| compound | space group | system | theory | result |
|---|---|---|---|---|
| NiAl3 | Imm2 | on the lattice of TiAl3 | DFT-PBEsol | average DOS within approximately ±0.2 eV of the Fermi level 0.539 states/eV per atom; ⟨vF⟩ 6.774 10⁵ m/s |
| SnPb2SiGe4 | Amm2 | +0.75% biaxial strain in the (010) plane | DFT (r2SCAN) | cell parameter a 4.318 angstrom; length of lattice vector b 8.535 angstrom; c-axis lattice parameter 12.36 angstrom; density 6.208 g/cm³; average distance from each atom to its closest neighbor 2.566 angstrom; minimum first-shell coordination distance d_min of Sn 2.626 angstrom |